## β-Si3N4 in P63/m, Zn on Si's site, net spin 1 μB at charge +1 and 2 μB at charge 0
HISS results
remark: the spin is unsure; a lower electronic state was found; such values missed their lab check
vertical luminescence energy for conduction-band electron capture, initial defect charge +1: 1.77 eV
vertical hole photoionization energy of the defect in charge state +1: 4.85 eV

## α-Al2O3 in R-3c, interstitial C, net spin 0 μB at charge +4 and 1 μB at charge +3, in a metastable form at charge +4
DD-r2SCAN results
remark: the same atoms are lower as another defect; an unsure charge correction; such values missed their lab check
vertical luminescence energy for conduction-band electron capture, initial defect charge +4: 4.83 eV
vertical photoionisation energy for electron release from charge state +3: 9.59 eV
vertical emission energy for radiative hole capture at charge state +3: 0.56 eV
vertical hole photoionization energy of the defect in charge state +4: 5.32 eV